Calculated properties

formula; space group; system; method; remark; result
C2H6Zn; P2_1/c, #14; -; rVV10; -; lowest optical phonon at the zone centre (negative if imaginary) 23.17 cm⁻¹
LiThNSe; R-3m, #166; [11-20], [1-100] shear strain component = +6.75%; HSE06; -; lowest optical phonon at the zone centre (negative if imaginary) 83.65 cm⁻¹
B1 InN; -; uniaxial strain ε = +3% along [110]; optB88-vdW; -; lowest optical phonon at the zone centre (negative if imaginary) 198.8 cm⁻¹
MgCd3S2Se2; R3m; at 6 GPa; r2SCAN; -; "lowest optical phonon at the zone centre (negative if imaginary) 17.12 cm⁻¹; mean electronic relative permittivity 5.432; long-wavelength refractive index (mean over directions) 2.331"
NaAlAsH; P6_3mc, #186; under 9 GPa pressure; HSE06; -; lowest optical phonon at the zone centre (negative if imaginary) 85.68 cm⁻¹
Sr6ZrO8; Fm-3m, #225; -; PBEsol; -; "lowest optical phonon at the zone centre (negative if imaginary) 68.63 cm⁻¹; mean electronic relative permittivity 3.698; mean lattice thermal conductivity at 300 K 4.564 W/(m K); mean lattice thermal conductivity at 300 K with a single isotope of each element 4.575 W/(m K); long-wavelength refractive index (mean over directions) 1.923; birefringence (extraordinary less ordinary index) 0.000"
Cs2Ca2AsSb; P4mm, #99; -; r2SCAN; -; "lowest optical phonon at the zone centre (negative if imaginary) 38.58 cm⁻¹; mean lattice thermal conductivity at 300 K 1.200 W/(m K); lattice thermal conductivity across the c axis at 300 K 1.530 W/(m K); lattice thermal conductivity along the c axis at 300 K 0.541 W/(m K); mean lattice thermal conductivity at 300 K with a single isotope of each element 1.215 W/(m K)"
CaAl2Te4; P4/nbm, #125; under biaxial strain of +1% in the (001) plane, other dimensions fixed; PBEsol; -; lowest optical phonon at the zone centre (negative if imaginary) 47.74 cm⁻¹
Na2RuO2Cl4; I4/mmm, #139; -; r2SCAN; doubtful: two programs disagree under PBEsol; lowest optical phonon at the zone centre (negative if imaginary) -112.7 cm⁻¹
CsNaLi2Se2; P4mm; -; PBEsol; -; "lowest optical phonon at the zone centre (negative if imaginary) 61.75 cm⁻¹; mean electronic relative permittivity 4.332; mean lattice thermal conductivity at 300 K 1.402 W/(m K); lattice thermal conductivity across the c axis at 300 K 1.784 W/(m K); lattice thermal conductivity along the c axis at 300 K 0.638 W/(m K); mean lattice thermal conductivity at 300 K with a single isotope of each element 1.414 W/(m K)"
InBiSe; P2_1/m, #11; -; r²SCAN+D3(BJ); -; lowest optical phonon at the zone centre (negative if imaginary) 33.76 cm⁻¹
PbO; P6_3/mmc, #194; -; PBEsol; -; lowest optical phonon at the zone centre (negative if imaginary) -135.8 cm⁻¹
ordered PtSi0.75Ge0.25; Pm, #6; -; SevenNet-0 (machine-learned potential); -; lowest optical phonon at the zone centre (negative if imaginary) -28.21 cm⁻¹
Ba3NiO4; R-3c, #167; uniaxial strain ε = -1.2% along [11-20]; r2SCAN; -; lowest optical phonon at the zone centre (negative if imaginary) -343.2 cm⁻¹
ordered In0.5Al0.5Sn; P4/mmm, #123; -; BEEF-vdW; -; lowest optical phonon at the zone centre (negative if imaginary) 41.27 cm⁻¹
KNaCdSnS4; I-4, #82; -; HSE06; -; lowest optical phonon at the zone centre (negative if imaginary) 68.40 cm⁻¹
PbZn2CdSe2Te2; Cm; -; PBEsol; -; lowest optical phonon at the zone centre (negative if imaginary) 26.26 cm⁻¹
HgZn3S3Te; P3m1, #156; -; r2SCAN; -; lowest optical phonon at the zone centre (negative if imaginary) 28.47 cm⁻¹
In4BSb5; Imm2; +1% biaxial strain in the (001) plane; PBEsol; -; lowest optical phonon at the zone centre (negative if imaginary) 33.58 cm⁻¹
ilmenite-type LiNbO3; R-3, #148; (11-20) plane strained biaxially by +1%; HSE06; -; lowest optical phonon at the zone centre (negative if imaginary) 137.2 cm⁻¹
InGa2AlN2As2; Pm, #6; keeping the InGa2AlN2P2 lattice; r2SCAN; -; lowest optical phonon at the zone centre (negative if imaginary) 48.10 cm⁻¹
CaMgAu2Sn; I-4m2; -; r2SCAN; -; lowest optical phonon at the zone centre (negative if imaginary) 48.72 cm⁻¹
InGa3Al4N8; P3m1; -; PBEsol; -; "lowest optical phonon at the zone centre (negative if imaginary) 56.87 cm⁻¹; mean lattice thermal conductivity at 300 K 92.27 W/(m K); lattice thermal conductivity across the c axis at 300 K 119.9 W/(m K); lattice thermal conductivity along the c axis at 300 K 37.04 W/(m K); mean lattice thermal conductivity at 300 K with a single isotope of each element 96.46 W/(m K)"
Lu2BiSbO6; R3, #146; under biaxial strain of +1% in the (0001) plane, other dimensions fixed; PBEsol; -; "lowest optical phonon at the zone centre (negative if imaginary) 64.47 cm⁻¹; mean electronic relative permittivity 4.939; long-wavelength refractive index (mean over directions) 2.222; birefringence (extraordinary less ordinary index) -0.059"
Sc2AlGaN4; C2/m, #12; -; HISS; -; lowest optical phonon at the zone centre (negative if imaginary) 154.2 cm⁻¹
BiSbOS2; P4/nmm, #129; -; MACE-MPA-0+D3(BJ) (machine-learned potential); -; lowest optical phonon at the zone centre (negative if imaginary) -61.85 cm⁻¹
MgHgSn2As4; I-4, #82; -; r2SCAN; -; "lowest optical phonon at the zone centre (negative if imaginary) 37.99 cm⁻¹; mean lattice thermal conductivity at 300 K 2.864 W/(m K); lattice thermal conductivity across the c axis at 300 K 3.019 W/(m K); mean lattice thermal conductivity at 300 K with a single isotope of each element 2.889 W/(m K)"
WMoC2; Pmm2; -; HSE06; -; lowest optical phonon at the zone centre (negative if imaginary) 204.2 cm⁻¹
B3PAsSb; P3m1, #156; -; PBEsol; -; "lowest optical phonon at the zone centre (negative if imaginary) 102.2 cm⁻¹; mean electronic relative permittivity 10.33; mean lattice thermal conductivity at 300 K 187.3 W/(m K); lattice thermal conductivity across the c axis at 300 K 229.0 W/(m K); lattice thermal conductivity along the c axis at 300 K 104.0 W/(m K); mean lattice thermal conductivity at 300 K with a single isotope of each element 218.2 W/(m K)"
FeSi2; Fm-3m; +2.4% biaxial strain in the (001) plane; PET-OMat-S (machine-learned potential); -; lowest optical phonon at the zone centre (negative if imaginary) 284.0 cm⁻¹
BaPdGe3; I4mm; at 2 GPa; r2SCAN; -; lowest optical phonon at the zone centre (negative if imaginary) 101.8 cm⁻¹
BiCuO4; Cmmm; -1% biaxial strain in the (001) plane; HSE06; -; lowest optical phonon at the zone centre (negative if imaginary) -400.7 cm⁻¹